First-principles data

SrAg2Zn (space group R3m)
functional: PBEsol
E_f: -0.18 eV/atom

Rh3Cu (space group R-3m, No. 166), (11-20) slab, t_film = 4.0 Å
functional: r2SCAN+SOC
E_vac − E_F: 4.25 eV

SrO (space group P63/mmc, No. 194)
functional: HSE06
calculated direct band gap: 4.022 eV
observed: SrO (phase not stated): smallest direct gap 5.79 eV (2 K, at X)

rhombohedral BaBiO3 (space group R-3, No. 148), substitutional Ga on the Bi site (site 1 of 2), 1-in-6 replacement
functional: r2SCAN+D3(BJ)
substitution energy E_sub: -1.46 eV